{"compound": "Hf3SiO8", "space_group": "P-43m", "method": "r2SCAN", "atomic volume [Å³/atom]": 10}
{"compound": "VSiC2 (11-20) surface", "space_group": "R3m", "system": "thickness t = 7.7 Å", "method": "PBEsol", "vacuum work function [eV]": 4.5}
{"compound": "Ga2TeSe", "space_group": "R3m", "system": "substitutional Sn on the Ga site (next to 1 Ga and 3 Se), substitution level 1/14", "method": "LDA", "remark": "doubtful: it includes the strain energy of another functional's geometry", "substitution energy [eV]": 1.1}
{"compound": "K2NaGaAs2", "space_group": "C2/c", "system": "substitutional Ti on the Ga site, substitution level 1/4", "method": "PBEsol", "substitution energy [eV]": -0.4}
{"compound": "wurtzite LiI", "system": "substitutional Cl on the I site, substitution level 1/18", "method": "PBE", "unit cell dimension a [Å]": 4.538, "lattice parameter c [Å]": 7.352, "avg. dopant–NN distance (4 neighbors) [Å]": 2.462, "relative change in volume per atom [%]": -2.397}
{"compound": "Ti2VW3N6", "space_group": "Imm2", "method": "MACE-MPA-0 (machine-learned potential)", "Voigt–Reuss–Hill shear modulus [GPa]": 159.4, "Hill-averaged Young's modulus [GPa]": 416.8, "highest Gamma-point phonon wavenumber of the calculated cell [1/cm]": 494.4, "excess enthalpy over a mechanical mixture of Imm2 VWN2 and Imm2 TiWN2 [meV atom⁻¹]": -0.366, "polycrystalline Poisson's ratio ν (Hill average)": 0.307, "longitudinal sound velocity vl (polycrystalline) [km/s]": 7.128}
{"compound": "PbF4", "space_group": "I4/mmm", "system": "two-dimensional structure, 3 ML", "method": "r²SCAN+D3(BJ)", "electron affinity [eV]": 8.3}
{"compound": "beta-MoSi2 (0001) surface", "system": "thickness t = 4.4 Å", "method": "PET-MAD-S 1.6 (machine-learned potential)", "specific surface energy [J m-2]": 2.0}
{"compound": "W3MoS8", "space_group": "Cm", "system": "two-dimensional structure, 1L", "method": "PBE+D3(BJ)", "mean nearest-neighbour (NN) spacing [Å]": 2.408, "vertical distance between the top and bottom atoms [Å]": 3.148, "unit cell dimension a [Å]": 6.316}
{"compound": "Cu3Sn", "space_group": "P63/mmc", "method": "MS2", "remark": "doubtful: it includes the strain energy of another functional's geometry", "enthalpy of formation [eV/atom]": -0.1, "experiment": "Cu3Sn (ε): formation enthalpy -33 kJ/mol (298 K)"}
{"compound": "trigonal Te", "system": "As at a substitutional site, substitution level 1/27", "method": "rev-vdW-DF2", "remark": "doubtful", "substitution energy [eV]": 0.2}
{"compound": "TaNbTe8", "space_group": "P422", "method": "PBE", "enthalpy of formation [eV/atom]": -0.3}
{"compound": "Mo3IrCuAl3", "space_group": "P3m1", "system": "neutral Ir interstitial, supercell size: 32 atoms", "method": "LDA", "electronic DOS in a window of about ±0.4 eV centered on the Fermi energy [states/eV per atom]": 0.599}
{"compound": "Co3Ga", "space_group": "P63/mmc", "method": "PBEsol", "electronic DOS in a window of about ±0.4 eV centered on the Fermi energy [states/eV per atom]": 1.352, "degree of spin polarisation around EF [%]": -65.96, "maximum local spin moment [μB]": 1.279}
{"compound": "Sc3InGa2Al2O12", "space_group": "R3", "method": "MACE-MPA-0+D3(BJ) (machine-learned potential)", "elastic constant C44 [GPa]": 84.95, "highest Gamma-point phonon wavenumber of the calculated cell [1/cm]": 699.7, "excess enthalpy over a mechanical mixture of R3 In2GaAlO6 and R3 Sc2GaAlO6 [meV atom⁻¹]": 4.890, "polycrystalline Poisson's ratio ν (Hill average)": 0.285, "longitudinal sound velocity vl (polycrystalline) [km/s]": 7.619, "vt (polycrystal) [km/s]": 4.176}
{"compound": "BaAg2Se2", "space_group": "I4/mmm", "system": "neutral Ag interstitial, supercell size: 25 atoms", "method": "PBE", "max. displacement of host atoms [Å]": 2.279}
{"compound": "In3Al2P4Sb", "space_group": "Cm", "method": "PBE", "harmonic mean of the directional hole effective masses [m_0]": 0.323}
{"compound": "Sn2SeTe", "space_group": "R-3m", "method": "PBE", "remark": "doubtful: the k-points may have missed a band edge, or a crossing of bands", "theoretical E_gap (HOMO-LUMO) [eV]": 0.080}
{"compound": "zinc-blende InN", "method": "LDA (VWN)", "theoretical band gap Eg [eV]": 0.0, "experiment": "band gap 0.61 eV (zincblende, direct)"}
{"compound": "GeCr2SiTe6", "space_group": "R3", "system": "sheet, 1 layer", "method": "PBE+D3(BJ)", "valence band maximum below the vacuum level [eV]": 4.8}
{"compound": "Na2AgBi3S6", "space_group": "P-1", "system": "neutral Bi vacancy (site 1 of 2), 24-atom cell", "method": "RPBE", "remark": "doubtful", "net spin magnetisation per cell [μB]": 0.302, "maximum local spin moment [μB]": 0.053}
{"compound": "GeSiN2O", "space_group": "Cm", "system": "neutral Ge monovacancy, 30-atom supercell, -2.25% in-plane biaxial strain, (100)-oriented in the ordered crystal's frame", "method": "PBEsol", "remark": "doubtful", "maximum local spin moment [μB]": 0.600}
{"compound": "BaThTe4", "space_group": "C2/m", "system": "(110) surface, 5.7 Å film", "method": "r2SCAN", "valence band maximum below the vacuum level [eV]": 5.4}
{"compound": "Ag2InGaSe4 (100) surface", "space_group": "I-4", "system": "thickness t = 15.0 Å", "method": "PBEsol", "electron affinity [eV]": 5.3}
{"compound": "InS", "space_group": "P-6m2", "system": "two-dimensional structure, 1L", "method": "LDA", "valence band maximum below the vacuum level [eV]": 6.6}
{"compound": "PtCu (10-11) surface", "space_group": "R-3m", "system": "thickness t = 9.2 Å", "method": "LDA", "vacuum work function [eV]": 5.6}
{"compound": "InAl3As4 (100) surface", "space_group": "I4/mmm", "system": "thickness t = 8.1 Å", "method": "PBEsol", "electronic DOS in a window of about ±0.2 eV centered on the Fermi energy [states/eV per atom]": 0.536}
{"compound": "MgZnSnO4", "space_group": "Imma", "method": "PBE", "remark": "doubtful", "harmonic mean of the directional hole effective masses [m_0]": 2.277}
{"compound": "CoCu (001) surface", "space_group": "P2/m", "system": "thickness t = 18.2 Å", "method": "PBEsol", "electronic DOS in a window of about ±0.2 eV centered on the Fermi energy [states/eV per atom]": 0.888, "degree of spin polarisation around EF [%]": -62.79, "maximum local spin moment [μB]": 1.673}
{"compound": "CdZn4SSe4 (100) surface", "space_group": "Imm2", "system": "thickness t = 8.2 Å", "method": "PBE+D3", "valence band maximum below the vacuum level [eV]": 5.9}
{"compound": "kyanite (Al2SiO5)", "space_group": "P-1", "method": "r2SCAN", "enthalpy of formation [eV/atom]": -3.3, "experiment": "formation enthalpy -2596 kJ/mol (kyanite, 298 K, adjusted within uncertainties for consistency among polymorphs, calorimetry and phase equilibria)"}
{"compound": "Bi5Si3", "space_group": "Pm-3m", "method": "PBE", "remark": "doubtful", "electronic DOS in a window of about ±0.4 eV centered on the Fermi energy [states/eV per atom]": 0.508}